Crystal & Space group & Theory & Static k value & lab value \\
\hline
Tb2O2S & P-3m1 & r²SCAN & 13.0 & - \\
moganite (SiO$_{2}$) & C2/c, #15 & r²SCAN & 4.4 & SiO2 (amorphous, fused silica): static permittivity = 3.78 \\
In2Te2S & Imm2 & r²SCAN and r²SCAN+rVV10 & 12.5 & - \\
Li2In2SiS6 & Cc & r²SCAN & 8.9 & - \\
InV3O8 & P1 & r²SCAN+U and HSE06 & 15.2 & - \\
Cu2FeSiS4 & Pmn21 & r²SCAN and HSE06 & 8.2 & - \\
SnLi$_{2}$TeO$_{6}$ & Pnn2, #34 & r²SCAN & 13.0 & - \\
K4SiO4 & P21/c & r²SCAN & 7.1 & - \\